Pt(111), with a quarter layer of O in fcc hollows (2×2), reaction Pt(MeCp)Me3 → C9H15Pt* + H* (dissociative adsorption), 1.07 nm² cell
functional: rev-vdW-DF2//r2SCAN+rVV10
remark: not checked against measurements; its electronic state is in doubt
adsorption energy before reaction (negative if bound): -1.06 eV
E_rxn (product vs. separated reactants): -0.48 eV
E_rxn at the most stable site found (product vs. separated reactants): -1.52 eV

wurtzite GaN (P63mc), P on N's site next to interstitial Be, charge +2, Cs symmetry, local vibrational mode: the 5th highest of 6, in a phonon gap
functional: r²SCAN
remark: its lab check passed, but had no case like this
harmonic wavenumber ν̃: 452 1/cm

clean InN(10-10), reaction GaH(g) → GaH* (adsorption of a growth species), 1.61 nm² cell
functional: r2SCAN+rVV10
remark: not checked against measurements
E_ads (negative for exothermic adsorption): -3.05 eV

bilayer of HfSSe (Se-Hf-S from the bottom) on HfSSe (S-Hf-Se from the bottom) in AbC CbA stacking, atomic planes listed from the bottom, A/B/C for anions and a/b/c for cations
functional: r2SCAN+rVV10
remark: not checked against measurements
energy referenced to the AbC AcB stacking order: 67.39 meV per unit cell
d_int (distance between the layers' facing atomic planes): 3.749 Å

amorphous In-Ga-Zn-O (In:Ga:Zn = 1:3:6), Zn atom (bonded to 4 O; 3.82 Å from the defect) at an O vacancy (charge 0; the missing O was bonded to 1 Ga and 2 Zn; nearest metals Zn at 1.3 Å, Ga at 1.6 Å, Ga at 2.8 Å, Zn at 2.9 Å and Zn at 3.4 Å)
functional: r²SCAN
remark: not checked against measurements; a learned potential made the glass; with the core hole its sign may differ
initial-state zinc 1s core-electron binding energy minus its mean value in the film without defects: 0.03 eV
defect-induced initial-state shift in the Zn 1s binding energy of the same atom: 0.07 eV

cubic Y2O3 (Ia-3), Co on Y's site, on the Y site with 6 O neighbours at a mean 2.28 Å, net spin 6 μB at charge +2 and 5 μB at charge +1, in a metastable form at charge +1
functional: HSE
remark: the same atoms are lower as another defect; the spin is unsure; a lower electronic state was found; such values missed their lab check
luminescence band width at 0 K for capture of an electron by the defect with charge +2: 0.54 eV

Si₂H₆* → SiH₃SiH₂* + H* on Cl-precovered, Si-terminated NbSi₂(10-12) (9.1 Cl/nm²), in-plane cell area 1.53 nm²
functional: harmonic transition-state theory on RPBE//rev-vdW-DF2
remark: the surface itself rearranges; the layer rearranges into a lower form than its reference; an adsorbed state may be short-lived; it may split as it lands; the layer has a lower arrangement that the search missed; counts from the reactant's rearranged layer; the top may be too high, as its layer is in a higher form than the reactant's; the search may have missed a lower arrangement of the layer; may include a further rebuilding of the surface; the barrier may be far too high, as the top wasn't joined to the reactant; getting through the layer probably has a higher barrier; no saddle, as the path falls straight to the products; the reactant is unbound in this method, so this means little
log₁₀ of the forward rate constant kf (s⁻¹) at 200 °C: -8.2
log₁₀ of the forward rate constant kf (s⁻¹) at 300 °C: -5.0
log₁₀ of the forward rate constant kf (s⁻¹) at 400 °C: -2.7

slab model of the tetragonal ZrO₂ (101) surface (P42/nmc, free-standing, 6 cation layers), 3.6 × 3.6 × 5.2 Å cell setting, bare surfaces, 1 Zr replaced by Mg in the 2nd cation layer and 1 O removed from the slab per 45 Å² cell
functional: LDA on r2SCAN+rVV10 geometries
remark: the same calculation in r2SCAN+rVV10 missed its lab check; the doped film is only metastable with the dopants in the middle; includes a rearrangement of a face with the dopants in the middle
E_seg, energy with the dopant at the segregated site minus that with it at the film center: -1.038 eV per Mg

bixbyite indium oxide, Fᵢ–Hf_{In} pair, charge +1, spin 1/2, on the In site with 6 O at a mean 2.19 Å, about C1 symmetry, nucleus: F with 1 Hf at 2.07 Å, 1 In at 2.17 Å and 1 O at 2.23 Å, part of the defect, 2.23 Å from the atom with the most spin
functional: PBEsol on HSE06 geometries
remark: a lower, rearranged state exists; in a test radical the isotropic part was over 25% off the all-electron value
¹⁹F isotropic hfc constant: 73.3 MHz
anisotropic ¹⁹F hyperfine constant b (A∥ = a + 2b): 170 MHz

bare Cu(111), surface Cu atom (bonded to 9 Cu, and to Sb of the adsorbate; level with the adsorbate-free surface's top heavy atom; one of 3 alike) beside reacted SbI3 (split into Sb (on Cu) and 3 × I (on Cu)), coverage 1.14 per nm²
functional: r2SCAN+rVV10
remark: other products may be lower
shortest Cu–Cu bond length: 2.44 Å
longest Cu-Cu bond distance: 2.60 Å
Cu–Sb bond length to the adsorbate: 2.50 Å

S-for-Co substitution at the coincidence-site-lattice interface of CoSi₂(111) and 3C-SiC(111), both Si-terminated, 1.10 nm² of interface per solute atom, surface cell ratio 9:13, relative rotation 13.9°, residual SiC strain 1.5% / 1.5%
functional: r²SCAN
remark: not checked against measurements; an idealized interface, with no sites tried inside the SiC
ΔE_seg for the lowest-energy segregation site, bulk CoSi₂ substitutional reference (negative = attractive): -0.42 eV

corundum (alumina), Hᵢ–Ga_{Al} pair, spin state with total moment 1 μB for defect charge -2 and 0 μB for defect charge -3, metastable form of the defect at charge -3
functional: DD-r2SCAN
remark: the pair isn't bound at some charges; such values missed their lab check
vertical excitation energy from the defect level to the CBM, initial charge state -3: 2.43 eV
Eem for hole capture at q = -3 (vertical, if radiative): 7.72 eV

HfSSe (S-Hf-Se from the bottom) on HfS₂ bilayer in AbC BcA stacking, stacking listed bottom to top, anions in uppercase, layers strained to a common in-plane lattice constant
functional: HSE06 on r2SCAN+rVV10 geometries
remark: not checked against measurements
vacuum-aligned VBM at Γ (upper-side vacuum): -6.282 eV
fraction of the VBM state localized on layer 1 from the bottom: 0.00 %
fraction of the VBM state localized on layer 2 from the bottom: 100 %
energy of the conduction band bottom at M with the top-side vacuum level set to zero: -5.027 eV
fraction of the CBM state localized on layer 1 from the bottom: 61 %
fraction of the CBM state localized on layer 2 from the bottom: 39 %

4H-silicon carbide, Nᵢ–Cl_{C} pair, 4H polytype, C(h) site, q = -1, S = 1/2, symmetry ~Cs
functional: HSE
total net spin on carbon atoms: 0.37 electrons
total net spin on chlorine atoms: 0.01 electrons
total net spin on nitrogen atoms: 0.00 electrons
total net spin on silicon atoms: 0.61 electrons

the aqueous conversion of [Ce(C6H8N3O2)(H2O)7]²⁺ (tricapped trigonal prismatic, doublet, ligand bound by 1 amine N and 1 carboxyl O, protonated at ring N) to [Ce(C6H8N3O2)(H2O)6]²⁺ (tricapped trigonal prismatic, doublet, ligand bound by 1 amine N, 1 carboxyl O and 1 ring N, protonated at ring N), balanced by liquid water; ligand, in any protonation state: L-histidinate
functional: r2SCAN-D4/SMD//B3LYP-D4 with no outer waters
remark: not checked against measurements; Ce's f orbital was held fixed, which can move it by several kJ/mol
ΔG° at 25 °C: -0.6 kJ mol⁻¹

SiH₃N(CH₃)₂* → N(CH₃)₂* + SiH₃* on F-precovered, Si-terminated TaSi₂(10-12) (15.7 F/nm²), in-plane cell area 1.53 nm²
functional: optB88-vdW//rev-vdW-DF2
remark: the same calculation in rev-vdW-DF2 missed its lab check on clean surfaces' barriers; the layer has a lower arrangement that the search missed; the barrier may be too high, as the path starts above the reactants' lowest state; the surface itself rearranges; counts from the reactant's rearranged layer; the top may be too high, as its layer is in a higher form than the reactant's; the search may have missed a lower arrangement of the layer; may include a further rebuilding of the surface; only an estimate, as no saddle converged
transition-state energy relative to the gas-phase reactant: 1.07 eV